DFT results

formula; space group; system; method; remark; result
wurtzite aluminium nitride; -; defect pair of a zinc dopant on an aluminum site and a nitrogen monovacancy, charge 0, atom: N with 3 Al at 1.85 to 1.86 Å and 1 Zn at 2.02 Å, 2.0 Å from the defect; PBEsol ΔSCF on r2SCAN geometries; such values missed their lab check; N 1s core-electron binding energy shift (ΔCEBE) relative to the pristine lattice -0.47 eV
clean tungsten (110) surface; -; full inhibitor layer of ethanethiol (bound by EtSH → C2H5S* + ½ H2), 1.48 nm² supercell, coverage of 6.1 molecules/nm²; r2SCAN+rVV10; the full layer's count is a toss-up; electronic work function (eWF) 2.93 eV
rearranged form of amorphous SiO2 with F; -; one impact of a neutral 25 eV Ar atom, incident along the normal, aimed at a point 0.1 Å from the middle of the widest gap between the top atoms, on a line that passes 1.84 Å from F 0.5 Å below the top and 1.56 Å from O 1.2 Å below the top, slab at 0 K; r2SCAN molecular dynamics; "the total energy wasn't well conserved; one trajectory, not a mean; a learned potential made the glass"; "energy of the most energetic O recoil in the target 5.77 eV; energy of the most energetic Si recoil in the target 1.84 eV; energy of the most energetic F recoil in the target 1.29 eV"
clean ruthenium (0001) surface; -; "reaction Ru(EtCp)(dmpd) → C14H19Ru* + H* (by C-H scission; Ru(EtCp)(dmpd) = (2,4-dimethylpentadienyl)(ethylcyclopentadienyl)ruthenium) at a full inhibitor layer of butanethiol (bound by BuSH → C4H9S* + ½ H2; 5.7 per nm²), less one molecule per cell,, supercell area of 1.57 nm²"; r2SCAN+rVV10; -; "d_TS(C–H), reacting atoms 1.72 Å; d_TS(H–Ru), reacting atoms 1.75 Å; d_TS(C–Ru), reacting atoms 2.37 Å"
copper substituted for cobalt at the Σ11 (113)[1-10] symmetrical tilt grain boundary in fluorite-structured CoSi2; -; solute coverage of one atom per 0.94 nm²; DFT (PBEsol); "not checked against measurements; the fracture surfaces are metastable"; solute-induced change in the work of separation per solute atom in the Rice-Wang model, solute staying where cleavage leaves it (negative = embrittling) -0.58 eV
SiCl3CH3(ads) → SiCl2CH3(ads) + Cl(ads) on Si-terminated TaSi2(10-12); -; -; r2SCAN+rVV10//rev-vdW-DF2; the same calculation in rev-vdW-DF2 missed its lab check; "intrinsic activation energy of the surface step, from the adsorbed reactant 0.66 eV; transition-state energy referenced to the vapour-phase reactant 0.22 eV"
elementary step *MoO(OH) → *MoO2 + *H on tetragonal-phase MoSi2(110) with mixed Mo/Si termination; -; -; harmonic transition-state theory on rev-vdW-DF2; this method missed its lab check on barriers; "log10(k_f/s⁻¹) at 200 °C 4.5; log10(k_f/s⁻¹) at 300 °C 5.9; log10(k_f/s⁻¹) at 400 °C 6.8; lg(k_rev/s⁻¹) at 300 °C, site-normalised, unit coverages 3.7"
the gas-phase dissociation IrCl2Br2 → IrClBr2 + Cl; -; -; PBE0-D3(BJ)//ωB97X-D3(BJ); "not checked against measurements; a ground state's spin is unsure"; D_0 2.29 eV
O-site F dopant in amorphous InGaZnO (In/Ga/Zn = 2/3/1); -; charge -1, as a fluoride ion, with two electrons trapped near it, with F bonded to In at 2.20 Å, In at 2.25 Å; r2SCAN meta-GGA; "a learned potential made the glass; in a larger cell the conduction band may take its electrons"; "highest defect-mode frequency in the harmonic, fixed-host approximation 312 cm^-1; atoms-in-molecules (AIM) charge on that fluorine atom -0.80 e"
interstitial H at the (011) twin boundary in MnP-type NiSi; -; most stable site, one solute atom per 0.66 nm²; r2SCAN meta-GGA; -; "closest H-Ni separation at the solute atom 1.67 Å; closest H-Si separation at the solute atom 1.84 Å; Bader charge of solute H -0.31 e; volume of the Voronoi polyhedron around the H solute 7.8 Å³"
conversion of one MoBr4(g) with 2 CH3CH(CH3)OH(g) to Mo(s), releasing 2 CH3C(CH3)O(g) and 4 HBr(g); -; -; ωB97M(2) with measured sublimation enthalpies; the same calculation in ωB97M-V missed its lab check; reaction enthalpy at 298 K 1.37 eV
non-crystalline HfO2 with an areal fluorine density of 6.7 atoms nm⁻²; -; full inhibitor layer of aniline (bound by aniline → aniline*), 1.19 nm² supercell, coverage of 3.3 molecules/nm²; transition-state theory on r2SCAN+rVV10; "this method missed its lab check on layers' densities and losses; one patch of a glass that a learned potential made; the slab has a lower form"; "log10(k_des/s⁻¹) for molecular desorption at 150 °C 6.6; log10(k_des/s⁻¹) for molecular desorption at 250 °C 8.7; log10(k_des/s⁻¹) for molecular desorption at 350 °C 10.1; log10(k_des/s⁻¹) for molecular desorption at 450 °C 11.1"
fluorinated (111) facet of bixbyite Y2O3 carrying 3.1 F per square nanometre; -; reaction Y* + 3 F* + 2 SiCl4(g) → Y vacancy + YFCl2(g) + 2 SiFCl3(g) at a top Y atom (originally bonded to 3 O and 3 F), cell area 1.94 nm²; rev-vdW-DF2//r2SCAN+rVV10; r2SCAN+rVV10 missed its lab check on which materials etch; overall ΔE per removed atom 7.08 eV
decomposition of CH3C(O)CHC(CH2)O* to CH3C(O)CHCCH2* and O* on the Sc/Si-terminated (010) surface of ScSi indexed with c < a < b; -; -; optB88-vdW//rev-vdW-DF2; "the same calculation in rev-vdW-DF2 missed its lab check; the program warned about an electronic state"; intrinsic activation energy of the surface step, from the adsorbed reactant 1.28 eV
amorphous Al2O3 with 7.2 OH/nm²; -; "reaction [C2H5S]* + Mo(CO)6 → [C2H5S]Mo(CO)5* + CO at a full inhibitor layer of ethanethiol (bound by EtSH + OH* → C2H5S* + H2O; 4.5 per nm²), less one molecule per cell,, supercell area of 1.11 nm²"; rev-vdW-DF2//r2SCAN+rVV10; "not checked against measurements; one patch of a glass that a learned potential made; the slab has a lower form"; "saddle-point energy relative to the isolated reactants 0.76 eV; activation barrier from the adsorbed state 1.32 eV; final-state energy with products adsorbed, relative to reactants at infinite separation 0.11 eV; ΔE_rxn (separated reactants → separated products) 0.29 eV"
hydrogenated amorphous silicon carbonitride (SiCN:H) with 39% H (modelled as Si36N22C28H54); -; reaction Si-H + HBr → Si-Br + H2 of one molecule with one Si-H bond, at one 1.5 Å bond picked for a low transition state, with the attacked Si bonded to 1 H, 2 N and 1 C, and the leaving H to 1 Si; transition-state theory on r2SCAN+rVV10; "not checked against measurements; the glass is a bond-switching model; no tunnelling or back reaction"; common logarithm of the preexponential factor A in s⁻¹ (T = 900 °C, zero-point contribution included) 13.0
gas-phase reaction Si(CH3)3(N(CH3)2) + cyclo[NHSiH2NHSiH2] → Si(CH3)3(cyclo[NSiH2NHSiH2]) + HN(CH3)2; -; "second reactant: a molecular model of a silazane ring of two Si; surface modeled: silicon nitride"; r2SCAN-D4//ωB97X-D3(BJ); "not checked against measurements; a structure keeps a stray imaginary mode"; singlet TS enthalpy relative to isolated reactants (T = 298 K) 101.3 kJ mol⁻¹
Pca21 Y:ZrO2 (12.5% Y on the cation sublattice, 3.12% compensating V_O on the O sublattice, dopants filling adjacent (001) cation planes in sequence); -; variable-cell relaxation to zero stress, Zr28Y4O62 supercell; DFT (PBEsol); the polar phase is strongly distorted; "a-axis length 5.218 Å; lattice parameter b 5.102 Å; lattice constant c 5.129 Å"
reaction of HF2⁻ with the SiGe oxide model cluster GeF3-OSiH3 in water that breaks the Ge–O bond; -; microsolvated by 3 extra waters, 1 mol/L etchant, associative route; r2SCAN-D4/SMD//B3LYP-D4; this method missed its lab check; "G(reactant complex) − G(separated reactants) at 25 °C 29.2 kJ mol⁻¹; relative free energy ΔG of the adduct IM1 at 25 °C (separated reactants taken as zero) -61.3 kJ mol⁻¹; ΔG(TS2, Ge–F formation + H transfer) vs. separated reactants at 25 °C -50.9 kJ mol⁻¹; free energy of intermediate 2 (an adduct) with respect to the isolated reactants at 25 °C -99.5 kJ mol⁻¹; relative Gibbs energy of intermediate 3 (adduct, 25 °C, separated reactants = 0) -99.0 kJ mol⁻¹; ΔG_TS4 relative to the sum of the isolated reactants (Ge-O scission, T = 25 °C) -49.8 kJ mol⁻¹"
substitutional CO on the N site in a freestanding h-BN monolayer; -; -; HSE06 hybrid DFT; such sites, shapes and spins missed their lab check; "overall spin moment when the charge is +1 0.0 Bohr magnetons; overall spin moment when the charge is 0 1 Bohr magnetons; overall spin moment when the charge is -1 0.0 Bohr magnetons"
Y-doped polar orthorhombic ZrO2 (Pca2₁) with Y on 6.25% of cation sites and charge-compensating vacancies on 1.56% of O sites; -; (001) film with ε_xx = ε_yy = 0% in the film plane, one Zr30Y2O63 SQS supercell, all polar units switched together via the tetragonal phase; r2SCAN+rVV10; not checked against measurements; "ferroelectric switching barrier 31.9 meV per formula unit; ΔE between final and initial polarization states, E_final − E_initial, with dopants kept on their original sites 14.4 meV per formula unit; half of the polarisation reversal 2P_s along the c-axis 48.0 μC cm⁻²"
InGaZnO4; P2/m; N on O's site, Ga and Zn ordered in rows, charge +1, spin 1, on the O site with 2 Ga and 2 Zn at a mean 1.99 Å, about Cs symmetry, nucleus: Zn with 3 O at 1.95 to 1.97 Å and 1 N at 2.04 Å, 2.04 Å from the atom with the most spin, mean of 2 alike; DD-PBE0 on HSE06 geometries; this charge is never the stable one; "C_Q(⁶⁷Zn) 22.4 MHz; net spin within the atom's Voronoi cell 0.050 electrons"
gaseous Mo(OH)3; -; name: trihydroxomolybdenum; r2SCAN-D4//ωB97X-D3(BJ); the doublet is spin-contaminated, so the true gap may differ much; doublet–quartet electronic energy gap (E_D − E_Q) 0.53 eV
Si + K system (two neutral atoms in free space); -; lowest electronic state found, relative to the separated-atom limit; scalar-relativistic MP2; not checked against measurements; "two-body interaction energy at 0.15 Å separation 9542.9 eV; two-body interaction energy at 0.2 Å separation 5487.2 eV; two-body interaction energy at 0.25 Å separation 3455.6 eV; two-body interaction energy at 0.3 Å separation 2357.1 eV; two-body interaction energy at 0.35 Å separation 1708.0 eV; two-body interaction energy at 0.4 Å separation 1221.3 eV"